crystal, symmetry, case, functional, theoretical E_gap [eV]
MnAu₂, I4/mmm, "(110) surface plane, t_film = 7.1 Å", PBEsol, 0.00